Computed values

Within r²SCAN with spin–orbit coupling, free carriers (electrons) in monoclinic Y₄Te₃Se₂S₂ (space group No. 12) is found to have a Seebeck coefficient S at T = 600 K and doping concentration 1e+18 cm⁻³ of -651 μV/K, a Seebeck coefficient S at T = 600 K and doping concentration 1e+19 cm⁻³ of -454 μV/K, a Seebeck coefficient S at T = 600 K and doping concentration 1e+20 cm⁻³ of -268 μV/K and a Seebeck coefficient S at T = 600 K and doping concentration 1e+21 cm⁻³ of -101 μV/K.

Free carriers (electrons) in orthorhombic Mo₂ZrO₈ (space group No. 31) was studied in r²SCAN with spin–orbit coupling, where its Seebeck coefficient S at T = 600 K and doping concentration 1e+18 cm⁻³ equals -584 μV/K, its Seebeck coefficient S at T = 600 K and doping concentration 1e+19 cm⁻³ equals -387 μV/K, its Seebeck coefficient S at T = 600 K and doping concentration 1e+20 cm⁻³ equals -199 μV/K and its Seebeck coefficient S at T = 600 K and doping concentration 1e+21 cm⁻³ equals -70 μV/K.

Within HSE06 with spin–orbit coupling, free carriers (electrons) in monoclinic Bi₂Se₃ (space group No. 12) is found to have a Seebeck coefficient S at T = 600 K and doping concentration 1e+18 cm⁻³ of -444 μV/K, a Seebeck coefficient S at T = 600 K and doping concentration 1e+19 cm⁻³ of -269 μV/K and a Seebeck coefficient S at T = 600 K and doping concentration 1e+20 cm⁻³ of -113 μV/K.

Positive charge carriers (holes) in triclinic GaInZnSe₂S₂ (space group No. 1) was studied in HSE06 with spin–orbit coupling, where its Seebeck coefficient S at T = 600 K and doping concentration 1e+18 cm⁻³ equals 665 μV/K, its Seebeck coefficient S at T = 600 K and doping concentration 1e+19 cm⁻³ equals 468 μV/K, its Seebeck coefficient S at T = 600 K and doping concentration 1e+20 cm⁻³ equals 278 μV/K and its Seebeck coefficient S at T = 600 K and doping concentration 1e+21 cm⁻³ equals 124 μV/K.

Free carriers (electrons) in aluminate sodalite Al₆Ca₄O₁₂Te was studied in r²SCAN with spin–orbit coupling, where its Seebeck coefficient S at T = 600 K and doping concentration 1e+18 cm⁻³ equals -465 μV/K, its Seebeck coefficient S at T = 600 K and doping concentration 1e+19 cm⁻³ equals -270 μV/K and its Seebeck coefficient S at T = 600 K and doping concentration 1e+20 cm⁻³ equals -104 μV/K.

Within r²SCAN with spin–orbit coupling, holes in BaAgAs (space group P63/mmc) (remark: The undoped crystal's own electrons and holes change the coefficient by 10 μV/K or more up to 10¹⁸ per cm³ at 600 K and up to 10¹⁹ at 900 K, and the second set's often at heavier doping and lower temperature too. Those values hang on the gap, and on giving electrons and holes the same relaxation time. r2SCAN usually makes a gap too narrow. HSE06 gives these bands a gap of 0.65 eV) is found to have a Seebeck coefficient S at T = 600 K and doping concentration 1e+18 cm⁻³ of 339 μV/K, a Seebeck coefficient S at T = 600 K and doping concentration 1e+19 cm⁻³ of 258 μV/K and a Seebeck coefficient S at T = 600 K and doping concentration 1e+20 cm⁻³ of 112 μV/K.

Within HSE06 with spin–orbit coupling, free carriers (electrons) in rhombohedral AlLiK₂H₆ (space group No. 166) is found to have a Seebeck coefficient S at T = 600 K and doping concentration 1e+18 cm⁻³ of -479 μV/K, a Seebeck coefficient S at T = 600 K and doping concentration 1e+19 cm⁻³ of -284 μV/K and a Seebeck coefficient S at T = 600 K and doping concentration 1e+20 cm⁻³ of -114 μV/K.

Within HSE06 with spin–orbit coupling, positive charge carriers (holes) in hexagonal RbSrCO₃F (space group No. 187) is found to have a Seebeck coefficient S at T = 600 K and doping concentration 1e+18 cm⁻³ of 721 μV/K, a Seebeck coefficient S at T = 600 K and doping concentration 1e+19 cm⁻³ of 522 μV/K, a Seebeck coefficient S at T = 600 K and doping concentration 1e+20 cm⁻³ of 324 μV/K and a Seebeck coefficient S at T = 600 K and doping concentration 1e+21 cm⁻³ of 129 μV/K.